DFT results

According to r2SCAN meta-GGA, Zr2N [P-3m1] has an enthalpy of formation of -1.34 eV/atom.